1. Al2Zn3Te6 (R3): r2SCAN (remark: without LO-TO splitting) highest phonon wavenumber at q = 0 (without LO–TO splitting) 315 1/cm
2. InSbTe3 (R3m): r2SCAN+rVV10 (remark: without LO-TO splitting) highest phonon wavenumber at q = 0 (without LO–TO splitting) 194 1/cm